With rev-vdW-DF2 with HSE06 band edges, we obtain for Au on Al's site in wurtzite AlN (P63mc) (with the pure elements as reservoirs) (remark: not checked against measurements) an energy of defect formation with the Fermi level at the gap centre of 7.73 eV and a favoured charge state with the Fermi energy at the middle of the band gap of -1 e.